Simulation summary

Task: estimate the HSE06 on r2SCAN geometries result for the O atom (of those within 4 Å) whose 1s level changes most at interstitial H (charge -1) in amorphous InGaZnO4 of low density (4.75 g/cm³) (remark: such values missed their lab check; a learned potential made the glass; some sites aren't minima in HSE06; some sites include a lasting rearrangement of the glass; most sites probably have a lower form).
Answer: mean absolute ¹⁷O NQCC (C_Q) for the 3 sites with a first coordination shell of 2 In and 2 Ga 2.92 MHz, size of the quadrupole coupling C_Q of ¹⁷O (mean over the 3 sites where it's bonded to 2 In, 1 Ga and 1 Zn) 3.22 MHz, mean absolute ¹⁷O NQCC (C_Q) for the 4 sites with a first coordination shell of 2 In and 1 Zn 4.57 MHz and size of the quadrupole coupling C_Q of ¹⁷O (mean over the 7 sites where it's bonded to 1 In, 1 Ga and 1 Zn) 4.65 MHz